Q: What does rVV10 give for a neutral missing selenium atom (v_Se) (site 4 of 4) in trigonal TaPt3S4Se4 (P3m1) (36-atom cell)?
A: The electronic density of states near the Fermi level (within about 0.4 eV) is 0.356 states/eV per atom.